{"formula": "monoclinic Cu2CdSnTe3S", "sg": "No. 8", "case": "at a temperature of 300 K", "xc": "r²SCAN+rVV10", "lattice contribution to the thermal conductivity [W m⁻¹ K⁻¹]": 4.0, "κL (isotopically pure) [W m⁻¹ K⁻¹]": 4.0, "κL at 100 nm grain size [W m⁻¹ K⁻¹]": 2.0, "thermal diffusivity of the lattice [mm²/s]": 2.7, "isochoric heat capacity per unit volume [MJ/(m³ K)]": 1.45, "anharmonic phonon line width in % of frequency (heat-capacity-weighted average)": 2.1}
{"formula": "orthorhombic YRhSi", "sg": "No. 62", "xc": "r2SCAN meta-GGA", "rms displacement u_rms of Si along [100] at T = 298 K [Å]": 0.072, "rms displacement of Si along the b axis at 298 K [Å]": 0.070, "square root of the c-axis mean-square displacement (MSD) of Si at 298 K [Å]": 0.090}